Compound	Symmetry	Method	Formation energy from the elements [eV atom⁻¹]
Cu3MgBr5	Cm	r²SCAN+rVV10	-0.70
Li$_2$SrS$_2$	P$\bar{3}$m1	r²SCAN+rVV10	-1.89
Cs$_3$RbOBr$_2$	Immm	r²SCAN+rVV10	-1.66
KBe$_4$F$_9$	P$\bar{6}$c2	r²SCAN0	-3.51
Ni2Be9B	R3m	r2SCAN	-0.07
Ba$_2$Mn$_3$Sb$_2$O$_2$	I4/mmm	r2SCAN	-1.50
CuBS2	I-42d	r²SCAN+rVV10	-0.46
PrAg4Zn	R3m, No. 160	r2SCAN	-0.23